Computed values

hybrid DFT (HSE06) run on ordered In0.5Ga0.5S, Ge_Ga center in a sheet, doped with 11.1% germanium (remark: doubtful) finished: CBM depth below vacuum = 4.8 eV